Within r²SCAN, TaNi4P2 in P42/mnm is found to have a volume of 11.5 Å³/atom.
the trigonal NbTaHf (11-20) surface in P3m1 (film 11.7 angstroms in thickness) was studied in PET-OMAD-S (machine-learned potential), where its surface energy equals 1.96 J/m2.
the orthorhombic MoV2B4 (100) surface in Immm (film 4.5 angstroms in thickness) was studied in PET-OMat-S (machine-learned potential), where its surface energy equals 3.39 J/m2.
monoclinic MnAcOTe2 in C2/m was studied in HSE (remark: not the ground state), where its largest spin moment on one atom equals 4.430 μB.
the tetragonal PdPt2 (110) surface in I4/mmm (film 9.8 angstroms in thickness) was studied in GGA-PBEsol, where its work function equals 5.57 eV.
Within GGA-PBEsol, the tetragonal AlNb2Ta (110) surface in P4/mmm (film 4.8 angstroms in thickness) is found to have a work function of 4.73 eV.
the tetragonal WSi2C3 (100) surface in I-4m2 (film 9.3 angstroms in thickness) was studied in PET-OMat-S (machine-learned potential), where its surface energy equals 1.84 J/m2.
Within HSE, a Cd dopant on an In site (Cd_In) (site 2 of 2) in tetragonal Ga2In3N5 in I-4m2 (1 out of 15) (remark: doubtful: a missing or small moment may come from starting with too little spin, or none) is found to have a computed widest gap near the Fermi level of 0.935 eV and a computed gap between filled and empty levels of 0.000 eV.